| crystal | symmetry | case | functional | mean atomic volume [Å³ per atom] |
|---|---|---|---|---|
| ordered In₀.₄Ga₀.₆N | R3m | biaxially strained by +1% in the (0001) plane | PBEsol | 13.2 |
| ordered WS₁.₇₅Te₀.₂₅ | P3m1 | - | PBE+D3(BJ) | 18.2 |
| ordered W₀.₅Mo₀.₅ | Cmmm | biaxially strained by +1.5% in the (010) plane | EAM (force field) | 16.1 |
| Ta₂NbAsO₁₀ | Pm | under 10 GPa pressure | PBE | 12.9 |